Computed values

Compound  Space group  Case  Theory  Electron effective mass [m_e]
CO2 (carbon dioxide)  Pa-3  under 0.5 GPa pressure  MS2  0.70